{"formula": "α-cristobalite SiO2(101) with 4.9 single silanols per nm²", "case": "C atom (bonded to 3 H and O; one of 4 alike) of intact adsorbed Sn(OMe)4, coverage 0.61 per nm²", "xc": "HSE06 ΔSCF on r²SCAN+rVV10 geometries", "remark": "its lab check passed, but had no case like this", "carbon 1s ionisation energy referred to the adsorbate-free surface's vacuum level after calibration against a single measured line [eV]": 291.57}